Task: estimate the r²SCAN result for an O atom (bonded to 3 In and 1 Ga; 2.82 Å from the defect) at an O vacancy (charge 0; the missing O was bonded to 3 In and 1 Ga; nearest metals In at 1.9 Å, In at 2.2 Å, In at 2.5 Å, Ga at 3.1 Å and Ga at 3.5 Å) in amorphous In-Ga oxide (In:Ga = 3:1) (remark: such values missed their lab check; a learned potential made the glass; it may ionize in a larger cell; includes a lasting rearrangement of the glass).
Answer: quadrupole coupling C_Q of ¹⁷O -2.73 MHz and field-gradient asymmetry η 0.48